Computed values

r2SCAN+rVV10 shifted to the HSE06 gap gives Cs2TaI2Br4 [I4/mmm] a refractive index for 589 nm light polarised normal to the c axis of 1.97 and a refractive index for 589 nm light polarised parallel to the c-axis of 1.96.

r2SCAN+rVV10 shifted to the HSE06 gap gives Cl3 Cs1 In1 Rb1 [No. 12] a refractive index n for 589 nm light polarised nearly normal to the b–c plane of 1.84, a refractive index for 589 nm light polarised parallel to the b-axis of 1.86 and a refractive index n for 589 nm light polarised at 8° to the c axis of 2.08.

r2SCAN shifted to the HSE06 gap predicts that Ba8Ni6N7 [C2/c] has a principal refractive index at 589 nm (axis nearly normal to the ab plane) of 1.12, a refractive index for 589 nm light polarised parallel to the b-axis of 2.62 and a n (λ = 589 nm, E at 6° to a) of 2.68.

r2SCAN+rVV10 shifted to the HSE06 gap predicts that Cl1 Cu1 I1 O2 Sr2 [No. 107] has a refractive index for 589 nm light polarised normal to the c axis of 2.43 and a refractive index for 589 nm light polarised parallel to the c-axis of 1.96.

r2SCAN+rVV10 shifted to the HSE06 gap gives LiH2SI [Pmma] a refractive index at 589 nm for light polarized along a of 1.84, a refractive index for 589 nm light polarised parallel to the b-axis of 1.96 and a refractive index for 589 nm light polarised parallel to the c-axis of 2.05.

r2SCAN shifted to the HSE06 gap gives GdBiF6 [Amm2] a refractive index at 589 nm for light polarized along a of 1.76, a refractive index for 589 nm light polarised parallel to the b-axis of 1.77 and a refractive index for 589 nm light polarised parallel to the c-axis of 1.73.

r2SCAN shifted to the HSE06 gap predicts that Li6 Na2 O6 Pt1 [No. 148] has a refractive index for 589 nm light polarised normal to the c axis of 1.94 and a refractive index for 589 nm light polarised parallel to the c-axis of 2.05.

r2SCAN shifted to the HSE06 gap with spin–orbit coupling gives H2 S2 Te1 Th2 [No. 166] a refractive index for 589 nm light polarised normal to the c axis of 2.96 and a refractive index for 589 nm light polarised parallel to the c-axis of 2.92.

r2SCAN+U shifted to the HSE06 gap gives Ba1 Fe2 O5 Y1 [No. 123] a refractive index for 589 nm light polarised normal to the c axis of 2.30 and a refractive index for 589 nm light polarised parallel to the c-axis of 0.99.

r2SCAN shifted to the HSE06 gap with spin–orbit coupling gives Sn4GeTe5 [I4] a refractive index for 589 nm light polarised normal to the c axis of 2.96 and a refractive index for 589 nm light polarised parallel to the c-axis of 4.92.

r2SCAN+rVV10 shifted to the HSE06 gap gives C18H11ClN2S [P-1] a principal refractive index at 589 nm (21° from b) of 1.73, a refractive index n for 589 nm light polarised at 26° to the c axis of 1.93 and a n (λ = 589 nm, E at 41° to a) of 2.17.

r2SCAN+rVV10 shifted to the HSE06 gap gives S2 Ti1 [No. 166] a refractive index for 589 nm light polarised normal to the c axis of 4.52 and a refractive index for 589 nm light polarised parallel to the c-axis of 3.62. In the lab, S2 Ti1 (P-3m1) shows a refractive index of 3.7.

r2SCAN+rVV10 shifted to the HSE06 gap gives Br6 Ca1 Mg1 Sr1 [No. 163] a refractive index for 589 nm light polarised normal to the c axis of 1.82 and a refractive index for 589 nm light polarised parallel to the c-axis of 1.80.

r2SCAN+rVV10 shifted to the HSE06 gap predicts that Ce2SeS2 [Immm] has a refractive index at 589 nm for light polarized along a of 2.26, a refractive index for 589 nm light polarised parallel to the b-axis of 2.18 and a refractive index for 589 nm light polarised parallel to the c-axis of 2.19.

r2SCAN shifted to the HSE06 gap predicts that Na4 O5 Tc1 [No. 2] has a refractive index n for 589 nm light polarised at 18° to the c axis of 1.75, a RI (λ = 589 nm, close to the ac-plane normal) of 2.25 and a n (λ = 589 nm, E at 10° to a) of 3.15.

r2SCAN shifted to the HSE06 gap gives O3 Y1 Zr1 [No. 5] a refractive index for 589 nm light polarised parallel to the b-axis of 2.42, a n (λ = 589 nm, E at 14° to a) of 2.61 and a refractive index n for 589 nm light polarised at 58° to the c axis of 3.02.

r2SCAN shifted to the HSE06 gap predicts that Ga1 O6 Sb1 Zr1 [No. 102] has a refractive index for 589 nm light polarised normal to the c axis of 1.98 and a refractive index for 589 nm light polarised parallel to the c-axis of 2.09.

r2SCAN+rVV10 shifted to the HSE06 gap predicts that Al1 As3 Rb6 [No. 11] has a refractive index for 589 nm light polarised parallel to the b-axis of 2.73, a refractive index n for 589 nm light polarised at 11° to the c axis of 3.03 and a n (λ = 589 nm, E at 22° to a) of 3.23.

r2SCAN+rVV10 shifted to the HSE06 gap gives C8H10F3N3O3 [No. 2] a principal refractive index at 589 nm (47° from b) of 1.45, a principal refractive index at 589 nm (46° from b) of 1.73 and a refractive index n for 589 nm light polarised at 42° to the c axis of 1.76.

r2SCAN+rVV10 shifted to the HSE06 gap predicts that C16H12N2O4PbS [No. 2] has a n (λ = 589 nm, E at 34° to a) of 1.70, a refractive index n for 589 nm light polarised at 27° to the c axis of 2.03 and a principal refractive index at 589 nm (49° from b) of 2.19.

r2SCAN shifted to the HSE06 gap with spin–orbit coupling predicts that Cs1 I8 In2 K1 [No. 148] has a refractive index for 589 nm light polarised normal to the c axis of 2.05 and a refractive index for 589 nm light polarised parallel to the c-axis of 2.02.

r2SCAN+rVV10 shifted to the HSE06 gap predicts that C8H8K2O8Zn [No. 15] has a refractive index at 589 nm for light polarized along a of 1.57, a refractive index n for 589 nm light polarised normal to (001) of 1.59 and a refractive index for 589 nm light polarised parallel to the b-axis of 1.60.

r2SCAN+rVV10 shifted to the HSE06 gap gives C12H10CrO6 [No. 4] a refractive index for 589 nm light polarised parallel to the c-axis of 1.86, a refractive index for 589 nm light polarised parallel to the b-axis of 1.89 and a refractive index n at 589 nm for polarisation normal to (100) of 2.03.

r2SCAN shifted to the HSE06 gap predicts that Ce1 La2 O6 Rb2 [No. 12] has a refractive index n for 589 nm light polarised normal to (001) of 1.74, a refractive index for 589 nm light polarised parallel to the b-axis of 1.89 and a refractive index at 589 nm for light polarized along a of 1.89.

r2SCAN shifted to the HSE06 gap predicts that Gd1 H3 [No. 194] has a refractive index for 589 nm light polarised normal to the c axis of 3.01 and a refractive index for 589 nm light polarised parallel to the c-axis of 3.05.

r2SCAN+rVV10 shifted to the HSE06 gap predicts that I3 K1 Tl2 [No. 71] has a refractive index at 589 nm for light polarized along a of 2.26, a refractive index for 589 nm light polarised parallel to the b-axis of 2.33 and a refractive index for 589 nm light polarised parallel to the c-axis of 2.26.

r2SCAN+U shifted to the HSE06 gap predicts that Bi1 Fe1 La1 O6 Zn1 [No. 7] has a refractive index for 589 nm light polarised parallel to the b-axis of 2.58, a n (λ = 589 nm, E at 5° to a) of 2.77 and a principal refractive index at 589 nm (axis nearly normal to the ab plane) of 3.30.

r2SCAN shifted to the HSE06 gap gives AlPu3S6 [Cmc21] a refractive index at 589 nm for light polarized along a of 2.64, a refractive index for 589 nm light polarised parallel to the b-axis of 2.46 and a refractive index for 589 nm light polarised parallel to the c-axis of 2.62.

r2SCAN+U shifted to the HSE06 gap predicts that Am1 Ca1 Cr1 O4 [No. 2] has a n (λ = 589 nm, E at 22° to a) of 2.12, a refractive index n for 589 nm light polarised at 45° to the c axis of 2.17 and a principal refractive index at 589 nm (44° from b) of 2.19.

r2SCAN+rVV10 shifted to the HSE06 gap gives Hg3 S2 Tl2 [No. 65] a refractive index at 589 nm for light polarized along a of 4.25, a refractive index for 589 nm light polarised parallel to the b-axis of 5.10 and a refractive index for 589 nm light polarised parallel to the c-axis of 3.70.

r2SCAN+rVV10 shifted to the HSE06 gap gives Cl6 Pa1 Rb1 Tl1 [No. 163] a refractive index for 589 nm light polarised normal to the c axis of 1.71 and a refractive index for 589 nm light polarised parallel to the c-axis of 1.68.

r2SCAN+rVV10 shifted to the HSE06 gap gives B1 S4 Tl3 [No. 5] a refractive index for 589 nm light polarised parallel to the b-axis of 3.22, a refractive index n at 589 nm for polarisation normal to (100) of 3.40 and a refractive index for 589 nm light polarised parallel to the c-axis of 3.55.